Measurements on unstrained Cr3Ge (A15, Pm-3n) find a band gap of 0 eV (a metal, no gap). We ran DFT-HSE06 on Cr3Ge (#223) (-3% biaxial strain parallel to (001)) and found that its theoretical E_gap is 0.00 eV.

When ScCa2BiO6 (R3) is calculated with DFT-PBEsol (remark: without LO-TO splitting), the highest phonon wavenumber at q = 0 (without LO–TO splitting) is 653 cm-1.

When Sr2CdAsSb (#36) (+0.5% biaxial strain parallel to (010)) is calculated with DFT-HSE06, the theoretical smallest direct gap is 0.958 eV, the elastic strain energy is 0.399 meV atom⁻¹ and the ⟨σ∥⟩ (tension positive) is 0.402 GPa.

We ran B3PW91 on MgCd4Se2Te3 (#160) and found that its theoretical smallest direct gap is 1.556 eV.

When Ta10NiIr (#2) is calculated with DFT-PBEsol, the theoretical E_gap is 0.00 eV.

When Ba3CaAu (#221) is calculated with rSCAN, the heat of formation is -0.30 eV/atom.

We ran DFT-HSE06 on MgCd3S2Se2 (#160) (under 3 GPa pressure) and found that its theoretical smallest direct gap is 1.916 eV.

We ran DFT-PBEsol on InGa2BP4 (#6) and found that its V/N is 19.0 A^3/atom.

When Sr2TiPtO6 (#87) is calculated with DFT-PBEsol, the V/N is 11.9 A^3/atom.

We ran MS-B86bl on K2ZnGeCl6 (#146) and found that its V/N is 38.3 A^3/atom.

When AlGa3TiO8 (#8) is calculated with DD-PBE0+SOC, the theoretical smallest direct gap is 5.101 eV.

We ran PET-OMAD-S (machine-learned potential) on ScInS2 (#194) (remark: without LO-TO splitting) and found that its highest phonon wavenumber at q = 0 (without LO–TO splitting) is 352 cm-1.